Calculated properties

MACE-MPA-0 (machine-learned potential) predicts that intermetallic La2Cu (Pnnm, No. 58) has a frequency of the highest optical mode at Γ in the computed cell of 130.9 cm-1.
PBEsol gives SnZnRbKTe4 (I222, No. 23) a frequency of the highest optical mode at Γ in the computed cell of 196.3 cm-1 and a formation energy referenced to the I-42m phases of Rb2ZnSnTe4 and K2ZnSnTe4 of 2.104 meV per atom.